Crystal	Symmetry	System	Functional	Remark	Ea of Si net-transport diffusivity (not tracer) at 300 °C, ⊥ c [eV]	log10 of the mass-transport (not tracer) diffusion coefficient of Si in cm²/s at 100 °C in the basal plane	log10 of the mass-transport (not tracer) diffusion coefficient of Si in cm²/s at 300 °C in the basal plane	log10 of the mass-transport (not tracer) diffusion coefficient of Si in cm²/s at 400 °C in the basal plane
Hf2Si	I4/mcm, no. 140	0.2 at.% excess Si	PBEsol + transition-state theory with r2SCAN vibrations	the same calculation in r2SCAN missed its lab check on diffusion in compounds; a lower path may exist	4.41	-61.2	-40.4	-34.7